## CoPt2Sn (P4/mmm)
r2SCAN results
remark: not the ground state
volume: 15.5 Å³ per atom

## Ga2AlSb3 (P3m1)
r2SCAN results
volume: 29.1 Å³ per atom

## Al2AsSb (P-4m2)
r2SCAN results
lattice constant a: 4.192 Å
lattice constant c: 5.936 Å
density: 3.990 g/cm³
mean distance to the nearest neighbour: 2.537 Å
shortest distance from Sb to its first shell of neighbours: 2.636 Å
longest distance from Sb to its first shell of neighbours: 2.636 Å

## AlAs2In3P2 (R3m)
PET-OMat-S (machine-learned potential) results
remark: without LO-TO splitting
top optical phonon: 346 cm⁻¹

## Sb2YZr (R-3m)
PET-OMAD-S (machine-learned potential) results
energy of formation: -0.93 eV per atom

## Ta4Ti (R-3m)
PBEsol+SOC results
calculated band gap: 0.00 eV

## HfNbSi4C6 (Cm)
PET-MAD-S 1.6 (machine-learned potential) results
bulk modulus: 188 GPa

## SnGe (P-3m1), at 2 GPa
HSE06 results
lowest optical phonon at the zone centre (negative if imaginary): 36.68 cm⁻¹